Computed values

| Formula | Space group | System | Functional | Remark | Result |
|---|---|---|---|---|---|
| Pt3RuZr2Si4 | P-4m2 | at 15 GPa | SG4 | - | density of states N(E) averaged over approximately EF ± 0.2 eV 0.328 states/eV per atom |
| NbAlCo | P63/mmc | - | r2SCAN | - | V/N 14.1 Å^3/atom |
| HgInTeI | P3m1 | - | LDA | - | lowest zone-center optical phonon frequency (negative if imaginary) 24.76 cm⁻¹ |
| CrRbSe2 | R-3m | - | PBEsol+SOC | - | total magnetic moment per atom 0.75 Bohr magnetons per atom |
| C10H8N3O6V | C2 | - | HSE06+D3(BJ) | doubtful: it includes the strain energy of another functional's geometry | formation enthalpy -0.57 eV atom⁻¹ |
| NiCo2Ru | Cm | under biaxial strain of +4.5% in the (010) plane | PET-OMat-S (machine-learned potential) | - | V/N 12.4 Å^3/atom |
| Mo2Ta | Fd-3m | - | r2SCAN | - | V/N 16.9 Å^3/atom |
| Al5AgNi2 | Imm2 | - | SevenNet-l3i5 (machine-learned potential) | - | V/N 14.3 Å^3/atom |
| Ni9ScLa2 | R-3m | - | r2SCAN | - | density of states N(E) averaged over approximately EF ± 0.4 eV 0.934 states/eV per atom |
| ZnBe3Te3S | Imm2 | Cm-type order, 42% pairs of dissimilar atoms | HSE06 | - | V/N 21.7 Å^3/atom |
| In4GaP4Bi | R3m | - | SevenNet-0 (machine-learned potential) | - | c44 16.75 GPa; VRH Poisson's ratio 0.310; polycrystalline P-wave velocity 3.893 km/s; transverse sound velocity vt of the polycrystalline aggregate 2.042 km/s; Debye temperature from elastic constants 224.7 K |
| Al3GaBN5 | Cm | - | PBEsol | - | formation enthalpy -1.14 eV atom⁻¹ |
| Pt5La2Si2 | P4/mmm | - | PBEsol | doubtful | density of states N(E) averaged over approximately EF ± 0.2 eV 0.437 states/eV per atom |
| SnIrBaO6 | P312 | - | TM | - | V/N 15.9 Å^3/atom |
| BaLaFeTaO6 | I-4 | - | vdW-DF2 | doubtful: it includes the strain energy of another functional's geometry | formation enthalpy -3.07 eV atom⁻¹ |
| Bi4Cu2Mg2Ba3 | P-3m1 | under biaxial strain of -1% in the (0001) plane | SevenNet-l3i5+D3(BJ) (machine-learned potential) | - | strain energy 1.458 meV atom⁻¹; average in-plane stress (tensile positive) -0.750 GPa |